Calculated properties

TaTi2Si3C6 [P3m1, no. 156]; LDA (remark: doubtful); DOS within ~0.4 eV of EF 0.184 states/eV per atom
TiSnS3Se [Ima2, no. 46]; PBE; DOS within ~0.4 eV of EF 0.225 states/eV per atom
ZrTiN2 [R-3m, no. 166], neutral Ti monovacancy, 28-atom cell; PBEsol; DOS within ~0.4 eV of EF 0.291 states/eV per atom
CuAlTe2 [R-3m, no. 166], neutral antisite Al on the Te sublattice, 28-atom cell; PBEsol; DOS within ~0.4 eV of EF 0.330 states/eV per atom
YAl2 [Fd-3m]; r2SCAN+SOC (remark: doubtful); DOS within ~0.4 eV of EF 0.453 states/eV per atom
HfVN2 [P3m1], neutral V vacancy, under +2.4% of biaxial strain in the (0001) plane, 36-atom cell; PBEsol; DOS within ~0.4 eV of EF 0.432 states/eV per atom
NbSnS2Se2 [Pmm2]; LDA; DOS within ~0.4 eV of EF 0.332 states/eV per atom
Fe5Co4Ni [P4/mmm, no. 123], Cu-on-Fe substitution (next to 8 Co), 20% Cu; r2SCAN; DOS within ~0.4 eV of EF 0.589 states/eV per atom; spin polarisation near the Fermi level -57.18 %; net μ_spin per cell 19.2 Bohr magnetons; maximum local spin moment 3.006 Bohr magnetons
TiC [P63/mmc]; LDA; DOS within ~0.4 eV of EF 0.141 states/eV per atom
fcc CrH2, Sn-on-Cr substitution, 1 in 8; revTPSS (remark: not the ground state); DOS within ~0.4 eV of EF 0.330 states/eV per atom; spin polarisation near the Fermi level 43.66 %; net μ_spin per cell 20.41 Bohr magnetons; maximum local spin moment 2.953 Bohr magnetons
Hf3S2Se2Te2, freestanding sheet; r2SCAN (remark: doubtful); DOS within ~0.4 eV of EF 0.123 states/eV per atom
A15 Nb3Ga [Pm-3n, no. 223], Al-on-Ga substitution, 25% Al; PBEsol; DOS within ~0.4 eV of EF 1.269 states/eV per atom
L12 NbZn3; PBE; DOS within ~0.4 eV of EF 0.351 states/eV per atom
CoAl7 [P-1], Mn substituting for Co, 1 in 4; PBE; DOS within ~0.4 eV of EF 0.475 states/eV per atom; spin polarisation near the Fermi level -8.86 %; net μ_spin per cell 2.735 Bohr magnetons; maximum local spin moment 2.693 Bohr magnetons
fluorite-type CoSi2 [Fm-3m, no. 225]; PBEsol; DOS within ~0.4 eV of EF 0.347 states/eV per atom
Zr3Cu4Si2 [P-62m, no. 189], As-on-Si substitution, 25% As; PBE; DOS within ~0.4 eV of EF 0.426 states/eV per atom
KMo2AgC2 [P-6m2], neutral C vacancy, 24-atom cell; revPBE; DOS within ~0.4 eV of EF 0.677 states/eV per atom
TaNbW2Se6S2 [Pm, no. 6]; r2SCAN+rVV10; DOS within ~0.4 eV of EF 0.320 states/eV per atom
TaTi3Si4 [Pmmm], neutral Ti-on-Si antisite (site 2 of 2), 32-atom cell; r2SCAN; DOS within ~0.4 eV of EF 0.609 states/eV per atom
Sr4Pd8As4BiSbP2 [I4mm, no. 107]; MS2; DOS within ~0.4 eV of EF 0.419 states/eV per atom
PdTiMoS6 [Cm], As substituting for S (site 4 of 6), 1 in 18; rev-vdW-DF2; DOS within ~0.4 eV of EF 0.275 states/eV per atom
CoNi2Si6 [P-3m1], Ge substituting for Si (next to 3 Co, 1 Ni and 6 Si), 1 in 24; PBEsol; DOS within ~0.4 eV of EF 0.217 states/eV per atom
CdSn5O6 [Pmm2], Sb substituting for Sn (site 2 of 3), 1 in 10; PBE; DOS within ~0.4 eV of EF 0.139 states/eV per atom
Ta3TiSi4 [Fmmm]; PBE; DOS within ~0.4 eV of EF 0.447 states/eV per atom
ReAl6 [Cmcm, no. 63], Sn-on-Al substitution (site 2 of 3), 1 in 24; PBE; DOS within ~0.4 eV of EF 0.265 states/eV per atom
Ge2SiC [P3m1, no. 156]; optB88-vdW; DOS within ~0.4 eV of EF 0.157 states/eV per atom
Zr3TaC4 [Pm-3m]; revTPSS; DOS within ~0.4 eV of EF 0.215 states/eV per atom
TaW2MoS8 [Pmm2], Sb substituting for W (site 1 of 2), 1 in 4; PBE+D3(BJ); DOS within ~0.4 eV of EF 0.185 states/eV per atom
cubic CoZrF6; r2SCAN+rVV10 (remark: doubtful: the cells may be in different spin or electronic states, so their differences needn't come from the stated change); DOS within ~0.4 eV of EF 0.515 states/eV per atom
Zr3InN4 [Pm-3m]; PBE (remark: doubtful); DOS within ~0.4 eV of EF 0.321 states/eV per atom
Ge2Si2C [Cm, no. 8], Al-on-Ge substitution (next to 4 Ge), 1 in 12; PBEsol; DOS within ~0.4 eV of EF 0.186 states/eV per atom
LiLaIn3Ga3 [P-4m2, no. 115]; PBEsol; DOS within ~0.4 eV of EF 0.442 states/eV per atom; LiLaIn6–LiLaGa6 mixing energy (P4/mmm endmembers as reference) 17.71 meV per atom